Computed values

Ni4CuSn (space group C2/m)
functional: r²SCAN
N(EF) with SOC: 0.71 per eV per atom

Mg6IrGa2 (space group P-62m)
functional: r²SCAN
N(EF) with SOC: 0.27 per eV per atom

Cs3NaHg2F9 (space group P-3m1)
functional: r²SCAN
N(EF) with SOC: 0.19 per eV per atom

TiPd9Sb2 (space group P4/mmm)
functional: r²SCAN
N(EF) with SOC: 0.58 per eV per atom

Sc2ZrIr9 (space group P4/mmm)
functional: r²SCAN
N(EF) with SOC: 1.03 per eV per atom
cohesive energy Ec including the spin-orbit interaction: 6.62 eV/atom

LaIr2Zn2B (space group P4/mmm)
functional: r²SCAN
N(EF) with SOC: 0.19 per eV per atom
cohesive energy Ec including the spin-orbit interaction: 4.91 eV/atom

La6CoBi2 (space group Amm2)
functional: r²SCAN+rVV10
N(EF) with SOC: 0.65 per eV per atom

Y2HfPt2 (space group P4/mbm)
functional: r²SCAN
N(EF) with SOC: 0.78 per eV per atom
cohesive energy Ec including the spin-orbit interaction: 5.91 eV/atom

Ba6AuN (space group P-31m)
functional: r²SCAN+rVV10
N(EF) with SOC: 0.99 per eV per atom

Ca8Rh2Ir (space group Cm)
functional: r²SCAN
N(EF) with SOC: 0.47 per eV per atom
cohesive energy Ec including the spin-orbit interaction: 3.29 eV/atom

La6Cu5Au (space group Immm)
functional: r²SCAN
N(EF) with SOC: 0.75 per eV per atom

Zr2GaSn (space group P21/m)
functional: r²SCAN
N(EF) with SOC: 0.42 per eV per atom

PrPdSn (space group Pnma)
functional: r²SCAN
N(EF) with SOC: 0.66 per eV per atom

CrNiIr (space group Imm2)
functional: r²SCAN
N(EF) with SOC: 0.76 per eV per atom
cohesive energy Ec including the spin-orbit interaction: 4.91 eV/atom

CaRhSb (space group Pnma)
functional: r²SCAN
N(EF) with SOC: 0.57 per eV per atom

LaIrSb (space group Pnma)
functional: r²SCAN
N(EF) with SOC: 0.59 per eV per atom

BaAu4In2Al (space group R-3m)
functional: r²SCAN
N(EF) with SOC: 0.32 per eV per atom

PdPt3Te8 (space group C2/m)
functional: r²SCAN+rVV10
N(EF) with SOC: 0.44 per eV per atom

La3NiIr (space group C2/m)
functional: r²SCAN
N(EF) with SOC: 0.75 per eV per atom
cohesive energy Ec including the spin-orbit interaction: 4.95 eV/atom

Na3Cr3TaSe8 (space group R-3m)
functional: r²SCAN
N(EF) with SOC: 0.17 per eV per atom

Zr2TaAl2 (space group P4/mbm)
functional: r²SCAN
N(EF) with SOC: 0.75 per eV per atom
cohesive energy Ec including the spin-orbit interaction: 5.51 eV/atom

BaPt2Sb (space group R-3m)
functional: r²SCAN+rVV10
N(EF) with SOC: 0.42 per eV per atom

HfMn8Al3 (space group P3m1)
functional: r²SCAN
N(EF) with SOC: 0.69 per eV per atom
cohesive energy Ec including the spin-orbit interaction: 3.66 eV/atom

HfTi5Rh6 (space group Immm)
functional: r²SCAN
N(EF) with SOC: 0.79 per eV per atom
cohesive energy Ec including the spin-orbit interaction: 5.88 eV/atom